DFT results

| crystal | system | theory | remark | relative energy of the transition state (zero: separated neutral site and H2 gas molecule) [eV] | relative energy of the final state (zero: separated neutral site and H2 gas molecule) [eV] |
|---|---|---|---|---|---|
| oxygen vacancy close to the interface between SiO2 and the polar faces of 4H-SiC (model 3) | 1.9 Å into the amorphous SiO2 from interface 1, the Si face, (0001), of 4H-SiC against SiO2, total charge 0, reaction: Si-Si + H2 → Si-H + H-Si | RPBE | one path at one site in one model; not checked against measurements | 2.07 | -0.21 |